Computed values

crystal; space group; system; theory; remark; total energy with respect to the P2/m configuration with 44% unlike-atom pairs [meV per atom]
ZrVMo₂N₄; #10; ordered P2/m structure with 67% unlike-atom pairs; N12; doubtful: it includes the strain energy of another functional's geometry; -4.366